First-principles data

* monoclinic ZnHgV2O7 [C2, #5]: vdW-DF3-opt1 calculated bandgap energy 1.99 eV
* trigonal KNaCd2Sb2 [P-3m1, #164], substitutional barium impurity at the potassium site, substituted fraction x = 1/4: optB88-vdW (remark: doubtful: it includes the strain energy of another functional's geometry) substitution energy E_sub -0.96 eV
* orthorhombic Zr2TiGeO8 [C222, #21], neutral missing zirconium atom, simulation box of 48 atoms: mBEEF cell spin magnetic moment 4 μB, highest spin moment of any atom 0.526 μB
* SnHgS2 [P-1], (001) surface, 9.2 Å film: DFT-PBEsol ionization potential 5.91 eV